First-principles data

We ran r²SCAN+rVV10 on a free-standing (001) slab of monoclinic (P21/c) Hf0.5Zr0.5O2 with 6 cation layers (Hf and Zr in alternate planes, with 3 H2O taken up on each face per 27 Å² cell) (remark: not checked against measurements; some molecules are loosely bound and turn easily; sensitive to the arrangement of H) and found that its effective coordination number in cation layer 6 (counted from the face with the higher vacuum level) is 7.1.